First-principles data

r2SCAN on r2SCAN+rVV10 geometries gives an unsupported 8-cation-layer (101) slab cleaved from ferroelectric o-ZrO2 (Pca21) (polarization along c, per 37 Å² cell: 4 H2O on each side, 1 H⁺ removed from the positive side and added to the negative side) (remark: not checked against measurements; some molecules are loosely bound and turn easily; sensitive to the arrangement of H) a vacuum level difference between the polar faces (positive minus negative) of 1.16 eV.
LDA on r2SCAN+rVV10 geometries gives a free-standing (011) film of 12 cation layers cut from polar orthorhombic (Pca21) HfO2 (polar axis c, bare) (remark: not checked against measurements; it may have no barrier to the lower form; only metastable) a vacuum level difference between the polar faces (positive minus negative) of -3.16 eV.
LDA on r2SCAN+rVV10 geometries gives a free-standing (101) film of 8 cation layers cut from polar orthorhombic (Pca21) Hf0.5Zr0.5O2 (polar axis c, Hf and Zr in alternate planes, with 1 × (O replaced by N on the positive face and H⁺ added on the negative face) per 37 Å² cell) (remark: not checked against measurements; sensitive to the arrangement of H) a vacuum level difference between the polar faces (positive minus negative) of 0.69 eV.